Calculated properties

Calculations on CuBi2F8 [C2/m] with PBEsol+SOC yield a net magnetization of 0.09 μB per atom.

Calculations on Hf2Zr3Rh [R-3m] with HSE yield a theoretical electronic band gap of 0.00 eV.

Calculations on Ti5Ni3 [P4/mmm] with PET-OMat-S (machine-learned potential) yield a formation enthalpy of -0.32 eV/atom.

Calculations on PdInAu2Sn2 [R3m] with GGA-PBEsol yield a theoretical electronic band gap of 0.00 eV.

With MACE-MPA-0 (machine-learned potential), we obtain for In2CuO4 [I4/mmm] a lowest optical-branch frequency at the BZ center (negative for an imaginary mode) of -227.1 1/cm.

Calculations on CdHgZn2Te4 [P3m1] with PET-OMAD-S+D3(BJ) (machine-learned potential) yield a c44 of 14.05 GPa, a νH of 0.354, a polycrystalline longitudinal elastic wave velocity vl of 3.245 km s⁻¹, a polycrystalline shear wave velocity of 1.543 km s⁻¹ and a Debye temperature derived from elastic moduli of 166.4 K.

With r²SCAN, we obtain for NaAgCaPbCl6 [R3] a volume per atom of 27.2 A^3/atom.

Calculations on Ba2NbO4 [I4/mmm] with r²SCAN yield a volume per atom of 16.1 A^3/atom.